With r2SCAN+rVV10, we obtain for the band of the symmetric C-H stretch of CH2 bonded to C and Zn (one mode per cell) at the reacting site after the step O-SiMe3* + ZnEt2 → O-ZnEt* + SiMe3Et (earlier: SiMe3(NMe2) binds at O-H and loses NMe2 as HNMe2) on hydroxylated α-cristobalite SiO2(101) (single silanols, 4.9 OH/nm²) (1.6 nm² per periodic cell) (remark: the product may have lower forms) an avg. bond length (stretching bonds) of 1.099 angstrom and an interatomic force constant along the bond axis, from the Cartesian Hessian of 28.5 eV/Å².